First-principles data

TiPd3Zn2 (P4/mmm), neutral Ti vacancy, 24-atom cell, from the pure elements by r2SCAN+rVV10 (remark: doubtful: it includes the strain energy of another functional's geometry) → energy of formation 2.47 eV